Calculated properties

Hf₂ZrSiC₄ (P3m1) / HSE12s / calculated lowest direct bandgap: 1.975 eV / hole conductivity effective mass (directional harmonic mean): 0.879 m_e
(101̄0) MgCuP surface (P6₃mc), 6.8 Å thick layer / sX-LDA / calculated lowest direct bandgap: 0.683 eV
K2MgH3F (Immm) / SOGGA / calculated lowest direct bandgap: 3.646 eV
BiAlO3, (001) film, about 10 Å thick (on the ordered crystal's own axes), with Ga for the outermost Bi / HSE06 / calculated lowest direct bandgap: 3.495 eV